Calculated properties

1. CrVO4-type indium orthovanadate, temperature: 300, grain: 20, mass of: In, mass: 24.3: Boltzmann equation in the hybrid HSE06, with In's mass set to 24.3 average κL at 300 K (HSE06 BTE, one element's mass modified) 15.04 W/mK, maximum directional κ_lat at T = 300 K from the phonon BTE with HSE06 force constants and an artificial mass for one element 18.60 W/mK, smallest principal value of the HSE06 BTE lattice thermal conductivity tensor at 300 K with the mass of one element artificially altered 13.16 W/mK, ratio of maximum to minimum directional lattice thermal conductivity at 300 K from the Boltzmann transport equation with HSE06 and a modified atomic mass for one element 1.41, directionally averaged lattice thermal conductivity of the isotopically pure crystal at 300 K from the Boltzmann transport equation using HSE06, with an altered atomic mass for one element 15.05 W/mK, average phonon linewidth-to-frequency ratio at 300 K from the HSE06 Boltzmann transport equation with the mass of one element altered 1.35 %
2. AlTaO4 (aluminum orthotantalate) (C2/m, #12): r2SCAN0 ε(0) 10